Computed values

When Gd_Ti (6-fold site) in ε-titanium monoxide (1 of 18 replaced) is calculated with vdW-DF2 (remark: doubtful: it includes the strain energy of another functional's geometry), the substitution energy is 0.41 eV.
We ran PBEsol on Zr_Ga (2-fold site) in iron trigallide in P42/mnm, no. 136 (1 of 24 replaced) and found that its substitution energy is 0.46 eV.
When Pt_Rh (site 1 of 2) in Al16Rh7Ti6 in Fm-3m, no. 225 (1 of 7 replaced) is calculated with HSE06 (remark: doubtful: it includes the strain energy of another functional's geometry), the substitution energy is -0.41 eV.
When Pb_Na in KNaO6Ta2 in Fm-3m, no. 225 (1 of 4 replaced) is calculated with HSE06 (remark: doubtful: it includes the strain energy of another functional's geometry), the substitution energy is 2.91 eV.
When Ga_In in In2Mg3Pd4 in P-3m1, no. 164 (1 of 8 replaced) is calculated with rMS-RPBEl (remark: doubtful: it includes the strain energy of another functional's geometry), the substitution energy is -0.14 eV.
When Lu_Ba in cubic perovskite BaFeO3 (1 of 8 replaced) is calculated with HSE06 (remark: doubtful: it includes the strain energy of another functional's geometry), the substitution energy is -2.60 eV.
We ran r2SCAN on H_O in hexagonal zirconium monoxide in P-62m, no. 189 (1 of 18 replaced) and found that its substitution energy is 5.88 eV.
We ran rVV10 on As substituting for S in Pt4SSe6Te in P1 (1 in 4) and found that its substitution energy is 0.37 eV.
We ran PBEsol on B_Ga (site 5 of 5) in AlAsGa5Sb5 in Pm, no. 6 (1 of 20 replaced) and found that its substitution energy is 2.02 eV.
We ran r²SCAN+rVV10 on Cr substituting for Mo in W2MoS4Se2 in P-6m2 (1 in 4) and found that its substitution energy is 0.98 eV.
When C_As (site 6 of 6) in Al3As6B2Ga in P3m1, no. 156 (1 of 18 replaced) is calculated with r²SCAN+D3(BJ), the substitution energy is 1.33 eV.
When Fe substituting for Pb (3-fold site) in Pb3O4 in P42/mbc (1 in 12) is calculated with r²SCAN+rVV10, the substitution energy is 0.59 eV.
We ran MACE-MPA-0 (machine-learned potential) on C_N in MgN2Ta in I41/amd, no. 141 (1 of 16 replaced) and found that its substitution energy is 1.77 eV.
When P_O (3-fold site) in O4WZn2 in C2/c, no. 15 (1 of 16 replaced) is calculated with r2SCAN, the substitution energy is 5.40 eV.
When Ge substituting for P in AgCuPS4 in I-4 (1 in 5) is calculated with PET-MAD-S 1.6 (machine-learned potential), the substitution energy is 0.61 eV.
We ran r²SCAN+SOC on P substituting for Se (next to 6 Sn) in Sn2GeSeTe2 in P3m1 (1 in 6) (remark: doubtful: it includes the strain energy of another functional's geometry) and found that its substitution energy is 1.10 eV.